Calculated properties

When SrAuZn2Ga in #107 is calculated with r²SCAN, the elastic shear modulus is 23.6 GPa, the Young's modulus E is 63.3 GPa, the Poisson's ratio is 0.34, the calculated density is 7.78 g/cm^3, the bulk modulus under hydrostatic loading is 67.7 GPa and the elastic anisotropy (universal index) is 1.1.
We ran r²SCAN on ScNiRh2B in #123 and found that its elastic shear modulus is 93.0 GPa, its Young's modulus E is 242 GPa, its Poisson's ratio is 0.30, its calculated density is 8.21 g/cm^3, its bulk modulus under hydrostatic loading is 203 GPa and its elastic anisotropy (universal index) is 0.56.
When YNi2IrB in #123 is calculated with r²SCAN, the elastic shear modulus is 56.6 GPa, the Young's modulus E is 154 GPa, the Poisson's ratio is 0.36, the calculated density is 10 g/cm^3, the bulk modulus under hydrostatic loading is 176 GPa and the elastic anisotropy (universal index) is 2.2.
We ran r²SCAN on beta-Zn3(PO4)2 and found that its elastic shear modulus is 33.6 GPa, its Young's modulus E is 89.5 GPa, its Poisson's ratio is 0.33, its calculated density is 4.23 g/cm^3, its bulk modulus under hydrostatic loading is 84.4 GPa and its elastic anisotropy (universal index) is 0.94. Measurements on Zn3(PO4)2 (monoclinic) find a density of 4 g/cm³ (288 K).
When FeRhAs4 in #10 is calculated with r²SCAN, the elastic shear modulus is 94.6 GPa, the Young's modulus E is 230 GPa, the Poisson's ratio is 0.22, the calculated density is 7.77 g/cm^3, the bulk modulus under hydrostatic loading is 128 GPa and the elastic anisotropy (universal index) is 1.1.
We ran r²SCAN on LaIr2GeP in P4/nmm and found that its elastic shear modulus is 73.5 GPa, its Young's modulus E is 194 GPa, its Poisson's ratio is 0.32, its calculated density is 11.8 g/cm^3, its bulk modulus under hydrostatic loading is 178 GPa and its elastic anisotropy (universal index) is 0.26.
When D019 Ti3Ga in #194 is calculated with r²SCAN, the elastic shear modulus is 59.4 GPa, the Young's modulus E is 154 GPa, the Poisson's ratio is 0.30, the calculated density is 5.48 g/cm^3, the bulk modulus under hydrostatic loading is 125 GPa and the elastic anisotropy (universal index) is 0.32.
When ScHfCoIr in #216 is calculated with r²SCAN, the elastic shear modulus is 81.3 GPa, the Young's modulus E is 210 GPa, the Poisson's ratio is 0.29, the calculated density is 11.9 g/cm^3, the bulk modulus under hydrostatic loading is 166 GPa and the elastic anisotropy (universal index) is 0.02.